Computed values

Crystal & Method & Remark & Ideal work of separation (W$_{sep}$) [J/m2] & Work of adhesion (limited to the metal's work of cohesion) [J/m2] & Young's contact angle [°] \\
\hline
film of Ir(001) on lithiophosphate-structured Li$_3$PO$_4$(010) & r2SCAN+rVV10 & this method failed a lab check: a work of adhesion's change between two substrates & 1.04 & 1.04 & 135 \\